AgMg2Sc (Fm-3m) | r2SCAN | theoretical density: 4.23 g/cm3 | E_hull (compound itself excluded from the hull): 83 meV per atom | cohesive energy per atom: 2.65 eV per atom | DOS(E_F): 0.40 per eV per atom
ZnPdBa (P63/mmc) | r2SCAN | theoretical density: 6.43 g/cm3 | E_hull (compound itself excluded from the hull): -20 meV per atom | cohesive energy per atom: 3.08 eV per atom | DOS(E_F): 0.49 per eV per atom
Y5S2 (C2/c) | r2SCAN | theoretical density: 4.60 g/cm3 | E_hull (compound itself excluded from the hull): 171 meV per atom | cohesive energy per atom: 4.92 eV per atom | DOS(E_F): 0.81 per eV per atom
Pd2CoLa6 (P-62m) | r2SCAN | theoretical density: 7.38 g/cm3 | E_hull (compound itself excluded from the hull): 104 meV per atom | cohesive energy per atom: 4.37 eV per atom | DOS(E_F): 0.91 per eV per atom
Cd2Au4Ca (I4/mmm) | r2SCAN | theoretical density: 12.30 g/cm3 | E_hull (compound itself excluded from the hull): -21 meV per atom | cohesive energy per atom: 3.04 eV per atom | DOS(E_F): 0.27 per eV per atom
Ta5Si3N (P63/mcm) | r2SCAN | theoretical density: 12.93 g/cm3 | E_hull (compound itself excluded from the hull): 57 meV per atom | cohesive energy per atom: 7.26 eV per atom | DOS(E_F): 0.33 per eV per atom
Al3Ru4Ti (I4/mmm) | r2SCAN | theoretical density: 8.16 g/cm3 | E_hull (compound itself excluded from the hull): -7 meV per atom | cohesive energy per atom: 5.87 eV per atom | DOS(E_F): 0.80 per eV per atom
V6C5 (P3112) | r2SCAN | theoretical density: 5.69 g/cm3 | E_hull (compound itself excluded from the hull): -25 meV per atom | cohesive energy per atom: 6.67 eV per atom | DOS(E_F): 0.51 per eV per atom